| formula | symmetry | system | theory | remark | result | measured |
|---|---|---|---|---|---|---|
| In₂Pd | I4/mcm, #140 | - | r2SCAN meta-GGA | - | average volume per atom 20.5 Å^3/atom | - |
| Ru₃Sc₄Si | P4/mmm, #123 | (110) slab, film 11.4 angstroms in thickness | r²SCAN+SOC | doubtful: it includes the strain energy of another functional's geometry | surface energy σ 1.87 J/m^2 | - |
| In₅Zr₄Sc | P4/mmm, #123 | - | PET-OMat-S (machine-learned potential) | - | elastic stiffness coefficient c44 69.54 GPa; Poisson's ratio (Hill) 0.277; aggregate compressional wave velocity VP 4.458 km/s; polycrystalline transverse sound velocity 2.474 km/s; elastic Debye temperature θD 291.6 K | - |
| Ni₂PtFe₂Mn | P4mm, #99 | - | HISS | not the ground state; doubtful: the cells may be in different spin or electronic states, so their differences needn't come from the stated change | density of states N(E) averaged over approximately EF ± 0.2 eV 0.236 states/eV per atom; near-EF spin polarization -9.16 %; max. atomic spin moment ms 4.129 Bohr magnetons | - |
| PtTiSr₂O₆ | I4/m, #87 | substitutional Bi on the Pt site, substituted fraction x = 1/4 | r2SCAN meta-GGA | doubtful | net magnetic moment of the simulation cell (spin only) 0.111 Bohr magnetons; max. atomic spin moment ms 0.019 Bohr magnetons | - |
| Ga₃Y₄Mg | P4/mmm, #123 | substitutional Ag on the Mg site, substituted fraction x = 1/4 | HSE06 hybrid DFT | - | density of states N(E) averaged over approximately EF ± 0.4 eV 0.437 states/eV per atom | - |
| Ni₄PtIr₃Si₈ | Pm, #6 | neutral Ni self-interstitial, 32-atom host supercell | HISS | - | density of states N(E) averaged over approximately EF ± 0.4 eV 0.158 states/eV per atom | - |
| MoP₂ | Cmc2₁, #36 | - | WC | - | density of states N(E) averaged over approximately EF ± 0.2 eV 0.171 states/eV per atom | - |
| Cu₃Au | I4/mmm, #139 | substitutional Li on the Cu site (site 1 of 2), substituted fraction x = 1/24 | HSE06 hybrid DFT | - | density of states N(E) averaged over approximately EF ± 0.4 eV 0.239 states/eV per atom | - |
| TaHf₅C₂ | P3m1, #156 | neutral vacant C site (next to 6 Hf), 32-atom simulation cell, with respect to the elemental phases | r2SCAN meta-GGA | - | E_f 2.60 eV | - |
| AlFe₃Hf₂ | P6₃/mmc, #194 | substitutional Zr on the Hf site, substituted fraction x = 1/12 | AM05 | - | density of states N(E) averaged over approximately EF ± 0.4 eV 0.696 states/eV per atom; near-EF spin polarization 1.22 %; net magnetic moment of the simulation cell (spin only) 20.2 Bohr magnetons; max. atomic spin moment ms 1.407 Bohr magnetons | - |
| 1T-PtS₂ | P3̄m1, #164 | substitutional Sb on the S site, 5.56% Sb doping | rVV10 | - | computed energy gap between occupied and unoccupied states 0.000 eV | - |
| MgLu2TiO6 | P21/c | (010) surface, 5.5 Å film | SevenNet-l3i5 (machine-learned potential) | - | surface energy σ 1.19 J/m^2 | - |
| Cu₃Pd₄As | I4/mmm, #139 | substitutional P on the As site, substituted fraction x = 1/4 | r2SCAN meta-GGA | - | lattice parameter along the a axis 4.380 Å; c lattice constant 11.31 Å; average bond length at the dopant site (14 nearest neighbors) 2.738 Å; volume change per atom -0.710 % | - |
| TaPd | P4/mmm | (110) surface, 5.9 Å film | HISS | - | computed band gap 0.00 eV | - |
| HgCd₅O₆ | C2/m, #12 | (010) slab, film 15.0 angstroms in thickness | DFT (PBEsol) | - | work function Φ 4.85 eV | - |
| PtZr₂HfTe₈ | P3m1, #156 | neutral vacant Zr site (site 2 of 2), 36-atom simulation cell, with respect to the elemental phases | PET-MAD-S 1.6 (machine-learned potential) | doubtful: it includes the strain energy of another functional's geometry | E_f 5.53 eV | - |
| ordered MgIn₀.₈Ga₀.₂ | P4/mmm, #123 | neutral vacant In site (site 2 of 2), 40-atom simulation cell, with respect to the elemental phases | r²SCAN+D3(BJ)-ATM | doubtful: it includes the strain energy of another functional's geometry | E_f 1.13 eV | - |
| SnPb₄Te₅ | I4/mmm, #139 | (110) slab, film 9.6 angstroms in thickness | HSE06 hybrid DFT | - | computed band gap 1.08 eV | Pb0.8Sn0.2Te (alloy, Fm-3m): band gap 0.21 eV (300 K, p-type, electrolyte contact, near-surface region, capacitance-voltage extrapolation) |
| TiZrN | Pmmn, #59 | substitutional C on the N site, substituted fraction x = 1/8 | MS-B86bl | doubtful: it includes the strain energy of another functional's geometry | energy of substitution 1.40 eV | - |
| SnAu₂SrSe₄ | I222, #23 | (010) slab, film 7.9 angstroms in thickness | SOGGA | - | ionisation energy 5.53 eV | - |
| IrFe₃Sc₂ | R3̄m, #166 | neutral vacant Fe site, 24-atom simulation cell, with respect to the elemental phases | r2SCAN meta-GGA | - | E_f 2.55 eV | - |
| NiPtPdCo₆ | Cm, #8 | - | DFT (PBEsol) | - | computed band gap 0.00 eV | - |
| RuIrScAs₂ | F222, #22 | - | rSCAN | - | density of states N(E) averaged over approximately EF ± 0.4 eV 0.440 states/eV per atom | - |